According to PBE+SOC, a N substitutional on C in a sheet of YCBr (dopant: N, 25%) (remark: doubtful) has an electron work function of 4.37 eV.